Calculated properties

scandium trialuminide (space group Pm-3m), chromium incorporated on the aluminum sublattice (Cr_Al) | PBEsol on r2SCAN geometries | magnetic moment of Cr: 2.88 μB